| Compound | Functional | Minimum distance across the interface d<sub>min</sub> [Å] | Interfacial dipole energy [eV] |
|---|---|---|---|
| TiN(100) (Fm-3m)/Mg<sub>2</sub>V<sub>2</sub>O<sub>7</sub>(001) (P-1) stack | r2SCAN+rVV10 | 1.89 | -1.55 |